DFT results

[r²SCAN] Al7BSb4As4 (Pm): ρ = 4.102 g cm⁻³, mean nearest-neighbor separation = 2.447 Å, a-axis length = 7.150 Å, lattice parameter b = 4.127 Å, unit-cell parameter c = 13.73 Å, conventional-cell β = 99.77 degrees
[WC] ZnInAlO4 (R3m), (11-20) face, 4.9 Å thick layer: IP = 5.7 eV
[MACE-MPA-0 (machine-learned potential)] MnP-type nickel germanide, (010) face, 7.0 Å thick layer: surface energy σ = 1.3 J m⁻²
[r²SCAN] titanium(III) oxide (R-3c) (remark: doubtful): density of states N(E) averaged over approximately E_F ± 0.2 eV = 0.272 states/eV per atom